{"compound": "cubic Sc2O3", "space_group": "Ia-3", "system": "N on O's site next to Zr on Sc's site, in its lowest form at each charge", "method": "r²SCAN", "remark": "not checked against measurements", "lowest eigenvalue of the elastic dipole tensor in charge state -2, with the Fermi level at the VBM (positive for lattice expansion) [eV]": 7.8, "intermediate principal double-force moment of the defect (elastic dipole, positive = expansive), charge -2, Fermi level at the top of the valence band [eV]": 11.1, "largest eigenvalue of the defect force-dipole tensor at charge -2, with the Fermi level at the valence band edge (positive when the defect expands the lattice) [eV]": 14.3}
{"compound": "GaN", "system": "complex of lithium at the gallium position and the hydrogen interstitial (Li_Ga–H_i), charge-state-specific ground-state geometry", "method": "DD-r²SCAN", "remark": "not checked against measurements", "lowest eigenvalue of the elastic dipole tensor in charge state +1, with the Fermi level at the VBM (positive for lattice expansion) [eV]": 6.9, "intermediate principal double-force moment of the defect (elastic dipole, positive = expansive), charge +1, Fermi level at the top of the valence band [eV]": 8.6, "largest eigenvalue of the defect force-dipole tensor at charge +1, with the Fermi level at the valence band edge (positive when the defect expands the lattice) [eV]": 9.1}
{"compound": "β-Ga2O3", "system": "complex of beryllium at the gallium position and hafnium at the gallium position (Be_Ga–Hf_Ga), charge-state-specific ground-state geometry", "method": "DD-r²SCAN", "remark": "not checked against measurements", "algebraically smallest eigenvalue of Pij, the elastic dipole tensor, in the 0 charge state (positive if the crystal expands) [eV]": -2.2, "intermediate eigenvalue of the elastic dipole tensor in charge state 0 (positive for lattice expansion) [eV]": -0.6, "largest principal value of the elastic dipole tensor in charge state 0 (positive for lattice expansion) [eV]": 0.2}
{"compound": "hexagonal La2O3", "space_group": "No. 164", "system": "platinum interstitial (Pt_i), in the lowest-lying minimum on its diffusion path", "method": "PBEsol", "remark": "a rival form or path lies close; not checked against measurements", "algebraically smallest eigenvalue of Pij, the elastic dipole tensor, in the 0 charge state (positive if the crystal expands) [eV]": 12.1, "intermediate eigenvalue of the elastic dipole tensor in charge state 0 (positive for lattice expansion) [eV]": 15.4, "largest principal value of the elastic dipole tensor in charge state 0 (positive for lattice expansion) [eV]": 29.0}